MgSbSe2I [P21/m] / HSE06+D3 / calculated E_gap: 1.41 eV